Formula & Symmetry & Theory & Remark & Energy of mixing from InSnBi and InSnSb in the F-43m structure [meV/atom] \\
\hline
In4Sn4BiSb3 & P-43m & HSE06 & doubtful: it includes the strain energy of another functional's geometry & -1.469 \\
In4Sn4Bi3Sb & P-43m & r2SCAN+D3(BJ) & doubtful: it includes the strain energy of another functional's geometry & -1.120 \\